Simulation summary

SrCdF₄ (P4/mmm) by LDA (VWN) (remark: doubtful: it includes the strain energy of another functional's geometry) → energy of mixing from CdF2 and SrF2 in the Fm-3m structure 25.86 meV/atom